Calculated properties

According to r2SCAN-D4//ωB97X-D3(BJ), gaseous IrCl2Br2⁻ (triplet, anion of: dibromodichloroiridium) (remark: the singlet is spin-contaminated, so the true gap is probably about twice this) has a ΔE_elec(singlet − triplet) of 0.22 eV.
According to DFT-r2SCAN, W on Hf's site in a stack of orthorhombic Hf0.5Zr0.5O2 between W(001) electrodes (interface 1, 1.7 Å from the electrode's outermost plane, site with 6 O neighbours, 7.5×10¹³ per cm²) (remark: one site in one model; the defect moves or rebonds away from this site; includes another atom's leaving its site; another form of the defect shifts it differently; only its sign was checked against measurements) has an electron barrier shift (positive for an increase in effective work function) of 0.28 eV.
According to DLPNO-CCSD(T)/CBS//B3LYP-D4 plus ωB97M-V/SMD solvation, the process HF + Si(OH)2(OSiH3)(CH2NH2) → SiF(OH)2(CH2NH2) + SiH3(OH) in the aqueous phase (un-ionized molecules at 1 M in pure water, without explicit solvation) (remark: checked against only a few measurements; the continuum hydrates HF too weakly) has a free energy of reaction ΔGr (T = 25 °C) of -38.1 kJ mol⁻¹.
According to DFT (LDA), Y-substituted wurtzite Al0.67Sc0.33N (8.33% cation-site substitution) ((0001) thin film, in-plane biaxial strain 0%, one Al28Sc16Y4N48 quasirandom supercell, homogeneous ferroelectric switching along the path through the planar h-BN-like configuration) has a spontaneous polarisation along c, taken as half the switched charge of 98.7 μC cm⁻².
At the optB88-vdW//rev-vdW-DF2 level, the reaction Mo((CH3)3CN)2(N(CH3)2)N* → Mo((CH3)3CN)2(N(CH3)2)* + N* on Mo/N-terminated β-Mo2N(001) (remark: this method puts whole depositions too far uphill; the program warned about an electronic state) shows a surface reaction energy ΔE, each adsorbate in its own cell of -0.10 eV.
At the r2SCAN ΔSCF level, the Sn-C pair (Sn_Si–C_Si) in quartz (silica) (No. 154) (charge 0, atom: Sn with 4 O at 1.92 to 1.95 Å, part of the defect) (remark: such values missed their lab check, which had only other elements) shows a Sn 3d BE shift referenced to the tin-on-silicon defect with charge 0 of 0.15 eV, an initial-state contribution to the Sn 3d core-level shift relative to substitutional Sn on the Si site in charge state 0 of 0.21 eV and a Sn 3d XPS shift due to final-state effects (referenced to tin substituting for silicon in the 0 charge state) of -0.06 eV.
At the r2SCAN-D4//ωB97X-D3(BJ) level, the gas-phase dissociative electron attachment e⁻ + BCl2(acac) → BCl2 + acac⁻ (acac: acetylacetonato) (remark: not checked against measurements) shows a thermochemical onset at 0 K of 2.78 eV.
According to rev-vdW-DF2, the surface step Ru(CH2CHCH2)2* + O* → Ru(CH2CHCH2)(CH2CHCH)* + OH* on the (0001) face of ruthenium (remark: a lower path, on which other bonds change too, may exist; the barrier may be far too high, as the path may not begin at the reactant's lowest pose) has a TS C···H distance (bond cleavage) of 1.35 angstrom, a H–O distance in the transition state, forming bond of 1.36 angstrom, an imaginary frequency of the transition state (magnitude, rigid slab) of 1370 1/cm, a net charge on the adsorbate at the saddle point (Bader partitioning) of -1.12 e and a ZPE correction to the forward barrier of -0.14 eV.
At the HSE06 on r2SCAN geometries level, an O atom (bonded to 1 Ga and 2 Zn at 1.83 to 2.00 Å) in a-GaZnO (Ga:Zn = 1:2) (melt-quench model no. 2, without defects) (remark: such values missed their lab check; a learned potential made the glass) shows an electric quadrupole coupling constant C_Q of the O-17 nucleus of 5.40 MHz.
According to HSE06 ΔSCF on r2SCAN geometries, a Zn atom (neighbours O at 1.91, 1.97, 1.97 and 2.11 Å; nearest metal Ga at 2.79 Å) in amorphous InGaZnO4 (cooled at 270 K/ps) (defect-free, quenched sample 5) (remark: not checked against measurements; a learned potential made the glass) has a ΔBE(Zn 2p) relative to the Zn mean in the defect-free film of -0.09 eV.
At the rev-vdW-DF2 level, the reaction NH3* + Br* → NH2* + HBr* on Si-terminated tetragonal MoSi2(112) shows a TS N···H distance (bond cleavage) of 2.82 angstrom, a H–Br distance in the transition state, forming bond of 1.44 angstrom, an imaginary frequency of the transition state (magnitude, rigid slab) of 239 1/cm, a net charge on the adsorbate at the saddle point (Bader partitioning) of -0.76 e and a ZPE correction to the forward barrier of -0.19 eV.
According to HSE06 ΔSCF, a Si atom (bonded to 4 O at 1.56 to 1.72 Å; 1.5 Å into the amorphous SiO2 from the SiO2/Al2O3 interface nearest the channel's lower face) in a stack of Al2O3-on-SiO2 dielectric stack on the (001) surface of silicon (remark: atoms' shifts narrowly missed their lab check; one small model of the interface; the frozen core made Si's shifts 12% too large in test molecules; includes this model's interface dipole) has a Si 2p binding energy shift relative to the average inside the Si layer of 3.74 eV.
At the r2SCAN+rVV10 level, wurtzite Al0.67Sc0.33N with Ca on 8.33% of the cation sites and Si on 8.33% of the cation sites (stress-free, one quasi-random Al24Sc16Si4Ca4N48 cell) shows a mean Z* of Ca normal to the c axis of 2.15 e, an average Born effective charge of Ca, ∥ c of 2.18 e, a mean Z* of N normal to the c axis of -2.78 e and an average Born effective charge of N, ∥ c of -2.92 e.
According to DFT-r2SCAN, B-substituted wurtzite Al0.67Sc0.33N (8.33% cation-site substitution) ((0001) film, equibiaxial strain -3%, one SQS realization, cell contents Al28Sc16B4N48) (remark: the same calculation in r2SCAN+rVV10 missed its lab check) has a high-frequency dielectric constant perpendicular to the c axis of 5.09 and an ε∞,∥ of 5.27.
At the transition-state theory on rev-vdW-DF2//r2SCAN+rVV10 level, the reaction C4H12NOSi* + H2 → C4H13NOSi + H* at a full inhibitor layer of bis(dimethylamino)dimethylsilane (bound by SiMe2(NMe2)2 + H* → SiC4H12N* + C2H7N; 2.0 per nm²) on amorphous TiO2 surface with an OH density of 4.1 nm⁻² (supercell area 1.46 nm², p_gas = 10 Pa) (remark: r2SCAN+rVV10 missed its lab check on layers' densities and losses; one patch of a glass that a learned potential made) shows an Arrhenius Ea of the reaction from the adsorbed state at 250 °C of 1.69 eV, a log10 of the rate constant from the adsorbed state in s⁻¹ at 250 °C of -4.9, a log10 of the backward rate constant (s⁻¹) at 250 °C of 12.1, an Arrhenius activation energy for product desorption into the gas phase at 250 °C of 0.70 eV, a lg(k_des/s⁻¹) for gaseous product desorption, T = 250 °C of 11.9 and a log10 of the reactive sticking coefficient at 250 °C of -19.4.
At the r2SCAN on r2SCAN+rVV10 geometries level, a surface Ru atom (bonded to 6 Al and 4 Ru, and to 2 C of the adsorbate; 0.2 Å above the adsorbate-free surface's top heavy atom; one of 2 alike) beside intact adsorbed (benzene)(1,3-cyclohexadiene)ruthenium on bare, unpassivated (110) RuAl (surface coverage 1.00 nm⁻²) (remark: partly dissociated, with a bond stretched by over 18%; at best metastable, as a reacted form is lower) shows an atoms-in-molecules (AIM) charge on Ru in the ground state of -1.26 e and a net Bader charge of the core-ionized ruthenium atom, core-hole charge included of -1.19 e.
At the HSE06 + Boltzmann transport with a constant mean free path level, Mg (I4/mmm) (r2SCAN structure) (remark: not checked against measurements; in the main functional it relaxed into a higher symmetry; the lattice has imaginary phonons at 295 K in one or more functionals) shows a transverse orbital magnetoresistance Δρ/ρ at Bλ = 100 T nm (averaged over three axes) of 0.97 %, a transverse orbital magnetoresistance Δρ/ρ at Bλ = 1000 T nm (averaged over three axes) of 27 %, a longitudinal orbital magnetoresistance Δρ/ρ at Bℓ = 100 T nm, averaged over three axes of 0.58 % and a longitudinal orbital magnetoresistance Δρ/ρ at Bℓ = 1000 T nm, averaged over three axes of 17 %.
According to PBE0-D3(BJ)/SMD//B3LYP-D4, the aqueous cleavage of the Si-N bond of Si(NH2)3-NH2 (a cluster model of silicon nitride) by HO2⁻ (keeping its O-O bond) (explicit solvation by 3 further H2O, 1 mol dm⁻³ etchant, by an associative mechanism) (remark: this method missed its lab check; in ωB97M-V/SMD it lies below a neighboring minimum, so is no barrier from that side) has a Gibbs free energy of the second transition state (H transfer) relative to the separated reactants at 25 °C of 29.9 kJ mol⁻¹.
According to r2SCAN+rVV10, octafluorocyclobutane adsorbed on Si0.5Ge0.5(100), with OH on each dimer's Si and H on its Ge, on alternate sides of the row (not dissociated, surface concentration 0.82E14 cm-2) (remark: one random arrangement of the alloy) has a net Bader charge of the adsorbate of -0.05 e and a vacuum level shift ΔE_vac due to adsorption of 0.14 eV.
According to r2SCAN+rVV10, the reaction pyrrole → NC4H4* + H* (by N-H scission) on clean copper (111) surface (0.88 nm² surface unit cell) has a Bader charge of the reacting Cu atom at the transition state of 0.09 e, a Bader charge of the reacting N atom at the transition state of -1.15 e and a Bader charge of the reacting H atom at the transition state of 0.04 e.
According to r2SCAN+rVV10, the reaction O-H* + RuCpEt(CO)2 → O-Ru(C5H5)(CO)2* + C2H6 (RuCpEt(CO)2 = dicarbonyl(cyclopentadienyl)(ethyl)ruthenium) on amorphous WO3 slab with a surface OH density of 4.1 per nm², modeling the native oxide on tungsten (1.46 nm² surface unit cell) (remark: not checked against measurements; one patch of a glass that a learned potential made) has a final-state energy with products adsorbed, relative to reactants at infinite separation of -1.84 eV, a ΔE, separated reactants → separated products of -1.54 eV and a product desorption energy of 0.30 eV.
According to HSE06 on r2SCAN geometries, an In atom (bonded to 5 O; 2.59 Å from the defect) at an O vacancy holding two H (charge +2; as one H on metal and a hydroxyl; the missing O was bonded to 4 In; nearest metals In at 1.9 Å, In at 2.2 Å, In at 2.3 Å, In at 2.5 Å and In at 3.7 Å) in In2O3 in the amorphous phase (remark: such values missed their lab check, which had only other elements; a learned potential made the glass; the sign means little, as η is near 1) has a QCC C_Q for In-115 of 274 MHz.
At the DFT-HSE06 level, near-interface V_N in a SiO2/Si3N4 stack (layer: amorphous Si3N4, distance from interface 1: 3.1 Å, bonded atoms: 3 Si) (remark: one site in one model) shows a total spin magnetization in charge state -2 of 1 μ_B, a minimum Si–Si distance across the vacancy (q = -2) of 2.99 angstrom and a largest Hirshfeld-projected spin on any one atom, an Si atom, charge state -2 of 0.40 μ_B.
According to DFT-PBEsol, monoclinic HfO2, space group P21/c (coherent with the (001) plane of the polar phase at -3% biaxial strain, in its own most stable orientation) (remark: not checked against measurements) has a shortest lattice parameter of the pseudocubic cell of 4.867 angstrom, a length of the middle pseudocubic axis of 5.071 angstrom and a longest pseudocubic axis of 5.392 angstrom.